| Formula | Space group | Theory | G [GPa] | Tensile modulus [GPa] |
|---|---|---|---|---|
| monoclinic BaZn<sub>2</sub>(PO<sub>4</sub>)<sub>2</sub> | No. 14 | r2SCAN | 23 | 62 |
| cubic TaW | No. 227 | r2SCAN | 75 | 206 |
| monoclinic Li<sub>3</sub>Sc(BO<sub>3</sub>)<sub>2</sub> | No. 14 | r2SCAN | 54 | 137 |
| triclinic (H<sub>3</sub>O)<sub>4</sub>HfIrF<sub>12</sub> | No. 2 | r2SCAN+rVV10 | 10 | 25 |
| MAX-phase Hf<sub>2</sub>SnN | - | r2SCAN | 84 | 216 |
| orthorhombic CaHfRu<sub>6</sub>B<sub>4</sub> | No. 47 | r2SCAN | 104 | 272 |
| trigonal YCuTe<sub>2</sub> | No. 156 | r2SCAN+rVV10 | 27 | 69 |
| triclinic Pd<sub>8</sub>HfO(Se<sub>2</sub>O<sub>5</sub>)<sub>6</sub>(Se<sub>2</sub>O<sub>6</sub>)(SeO<sub>3</sub>) | No. 1 | r2SCAN+rVV10 | 21 | 53 |
| tetragonal LiPd<sub>6</sub>Te | No. 139 | r2SCAN | 39 | 108 |
| monoclinic CdP<sub>4</sub> | No. 14 | r2SCAN+rVV10 | 33 | 86 |
| orthorhombic Lu<sub>2</sub>W<sub>3</sub>O<sub>12</sub> | No. 60 | r2SCAN | 20 | 51 |
| orthorhombic ZrTiPd | No. 38 | r2SCAN | 46 | 123 |
| tetragonal Sr<sub>2</sub>Ga<sub>7</sub>Ge | No. 99 | r2SCAN+rVV10 | 30 | 78 |
| orthorhombic SrTcO<sub>3</sub> | - | r2SCAN | 80 | 210 |
| KGaGeSe4 | Pnnm | r2SCAN+rVV10 | 12 | 30 |
| Cd5Se4S | I-4 | r2SCAN | 16 | 43 |
| tetragonal Sr<sub>2</sub>Eu<sub>2</sub>In<sub>2</sub>N | No. 141 | r2SCAN+rVV10 | 26 | 64 |
| triclinic Cd<sub>31</sub>Be<sub>8</sub>NbTe<sub>40</sub> | No. 1 | r2SCAN+rVV10 | 16 | 43 |
| ScNi3As2 | C2/m | r2SCAN | 59 | 158 |
| Ca8GaCr7F40 | P-1 | r2SCAN+U | 36 | 93 |
| orthorhombic Er<sub>3</sub>InSe<sub>2</sub> | No. 71 | r2SCAN | 43 | 108 |
| hexagonal Cu<sub>7</sub>Ge | No. 187 | r2SCAN | 50 | 135 |
| rhombohedral In<sub>2</sub>(CN<sub>2</sub>)<sub>3</sub> | No. 167 | r2SCAN | 31 | 82 |
| rhombohedral NiRh<sub>3</sub>B<sub>3</sub> | No. 148 | r2SCAN | 76 | 207 |
| rhombohedral NiS<sub>2</sub>O<sub>6</sub>F<sub>2</sub> | No. 148 | r2SCAN+U+rVV10 | 21 | 48 |
| trigonal W<sub>5</sub>SiB<sub>18</sub> | No. 156 | r2SCAN | 211 | 504 |
| ScZr2Sb | Cmcm | r2SCAN+rVV10 | 43 | 110 |
| NiAs-type IrSb | - | r2SCAN+rVV10 | 70 | 186 |
| tetragonal RhZn<sub>8</sub>Si<sub>7</sub>Sb<sub>16</sub> | No. 82 | PBEsol | 23 | 62 |
| quaternary Heusler MnFeCoGa | No. 216 | r2SCAN | 58 | 153 |
| orthorhombic MnRhGe | No. 46 | r2SCAN | 64 | 168 |
| orthorhombic RuIr<sub>2</sub> | No. 71 | r2SCAN | 248 | 607 |